DFT-r2SCAN gives neutral interstitial copper (Cu_i) in ZnCuCsSe2 (Cmme) (supercell of 30 atoms) a largest shift of a host atom of 1.234 Å.

DFT-r2SCAN gives a neutral C interstitial in SrMgCu2 (P63/mmc) (32-atom cell) a largest shift of a host atom of 0.423 Å.

DFT-PBEsol predicts that a neutral interstitial hydrogen atom (H_i) in ordered HgSe0.25Te0.75 (Pmn21) (supercell of 32 atoms) has a largest shift of a host atom of 0.880 Å.

DFT-r2SCAN gives a neutral interstitial hydrogen atom (H_i) in CuBaSi (P4/nmm) (supercell of 24 atoms) a largest shift of a host atom of 0.144 Å.

DFT-r2SCAN predicts that a neutral interstitial nitrogen atom (N_i) in PdRh2Y5 (Fmmm) (supercell of 32 atoms) has a largest shift of a host atom of 0.115 Å.

DFT-r2SCAN gives a neutral B interstitial in La2Rh3Ge (R-3m) (24-atom cell) a largest shift of a host atom of 0.644 Å.

DFT-r2SCAN predicts that a neutral C interstitial in HfRh6Sb (P4/mmm) (32-atom cell) has a largest shift of a host atom of 0.074 Å.

DFT-r2SCAN predicts that a neutral interstitial helium atom (He_i) in CuSc5S8 (F-43m) (supercell of 28 atoms) has a largest shift of a host atom of 0.096 Å.

DFT-r2SCAN gives neutral interstitial nitrogen (N_i) in Al5N4P (I-4m2) (supercell of 50 atoms) a largest shift of a host atom of 0.764 Å.

DFT-r2SCAN predicts that neutral interstitial tin (Sn_i) in Sn3HfS7Se (R3m) (supercell of 24 atoms) has a largest shift of a host atom of 0.278 Å.

DFT-r2SCAN predicts that a neutral interstitial hydrogen atom (H_i) in SnSTe (C2) (supercell of 24 atoms) has a largest shift of a host atom of 0.459 Å.

DFT-r2SCAN predicts that neutral titanium on the vanadium site (Ti_V) in MnV2Ti (Immm) (supercell of 36 atoms) has a largest shift of a host atom of 0.054 Å.

DFT-r2SCAN predicts that neutral interstitial oxygen (O_i) in Cu2Ti3O (P4132) (supercell of 24 atoms) has a largest shift of a host atom of 0.319 Å.

DFT-r2SCAN predicts that a neutral H interstitial in Ag5Al3 (Cm) (32-atom cell) has a largest shift of a host atom of 0.087 Å.

DFT-HSE06 gives a neutral H interstitial in Tl2PtCl5Br (I4mm) (36-atom cell) a largest shift of a host atom of 0.775 Å.

DFT-r2SCAN gives neutral interstitial strontium (Sr_i) in Pd4SrSi (Pmma) (supercell of 24 atoms) a largest shift of a host atom of 3.319 Å.

DFT-r2SCAN gives a neutral interstitial carbon atom (C_i) in Zn8IrMg3 (Cm) (supercell of 36 atoms) a largest shift of a host atom of 0.553 Å.

DFT-r2SCAN gives a neutral H interstitial in K2NbRuO6 (Fm-3m) (40-atom cell) a largest shift of a host atom of 0.135 Å.

DFT-PBEsol predicts that a neutral interstitial copper atom (Cu_i) in CoCr4InSe8 (F-43m) (supercell of 28 atoms) has a largest shift of a host atom of 0.203 Å.

DFT-HSE06 gives a neutral interstitial helium atom (He_i) in beryllium oxide (BeO) (P63/m) (supercell of 36 atoms) a largest shift of a host atom of 0.012 Å.

DFT-r2SCAN gives neutral interstitial rubidium (Rb_i) in Rb2SeCl6 (Fm-3m) (supercell of 36 atoms) a largest shift of a host atom of 1.989 Å.

DFT-r2SCAN gives a neutral interstitial argon atom (Ar_i) in Zr2CuNaF11 (P-1) (supercell of 30 atoms) a largest shift of a host atom of 0.701 Å.

DFT-r2SCAN predicts that neutral interstitial gold (Au_i) in AuPtSr2N (P4/mmm) (supercell of 30 atoms) has a largest shift of a host atom of 0.707 Å.

DFT-r2SCAN predicts that a neutral Ag vacancy in Ca4AuAgN2 (Pm) (32-atom cell) has a largest shift of a host atom of 0.162 Å.

DFT-r2SCAN predicts that a neutral interstitial oxygen atom (O_i) in AlPt2 (I4/mmm) (supercell of 27 atoms) has a largest shift of a host atom of 0.368 Å.

DFT-r2SCAN gives a neutral vacant potassium site (Va_K) in CaKAs (P4/nmm) (supercell of 24 atoms) a largest shift of a host atom of 0.130 Å.

DFT-r2SCAN gives neutral boron on the phosphorus site (B_P) (site 3 of 6) in Ga2B2P3Sb (P1) (supercell of 32 atoms) a largest shift of a host atom of 0.263 Å.

DFT-r2SCAN predicts that a neutral interstitial carbon atom (C_i) in Al4CoTi (Amm2) (supercell of 36 atoms) has a largest shift of a host atom of 0.169 Å.

DFT-r2SCAN gives neutral interstitial zinc (Zn_i) in GaInZnSe3Te (P1) (supercell of 35 atoms) a largest shift of a host atom of 0.278 Å.

DFT-r2SCAN predicts that a neutral interstitial hydrogen atom (H_i) in AuPdCa2 (P4/mmm) (supercell of 32 atoms) has a largest shift of a host atom of 0.097 Å.

DFT-r2SCAN predicts that a neutral Ge vacancy in La2InGe (Amm2) (28-atom cell) has a largest shift of a host atom of 0.157 Å.

DFT-r2SCAN gives a neutral interstitial nitrogen atom (N_i) in Zn3IrHf4 (Pmmm) (supercell of 32 atoms) a largest shift of a host atom of 0.303 Å.